Computed values

| Compound | Symmetry | Functional | Maximum e_33 over all directions [C m⁻²] | Maximum d_33 over all directions [pC/N] | Highest shear-mode piezoelectric charge coefficient [pC/N] | abs(d_h) [pC/N] | Maximum longitudinal piezoelectric voltage coefficient g_33* [mV m/N] | Maximum thickness-mode electromechanical coupling coefficient k_t² [%] |
|---|---|---|---|---|---|---|---|---|
| lithium metasilicate (Li₂SiO₃) | Cmc2₁, #36 | r2SCAN | 1.23 | 10.1 | 11.6 | 2.4 | 128 | 13.0 |
| GeKSe₄Sm | P2₁, #4 | r2SCAN+rVV10 and r2SCAN | 0.29 | 4.9 | 8.1 | 2.3 | 48.2 | 1.3 |
| Ba₂MoO₅ | P1, #1 | r2SCAN | 0.27 | 6.8 | 8.0 | 2.3 | 80.6 | 1.4 |
| Ag₃S₄Sb | I-42m, #121 | r2SCAN | 0.43 | 13.3 | 28.1 | 0.0 | 121 | 2.4 |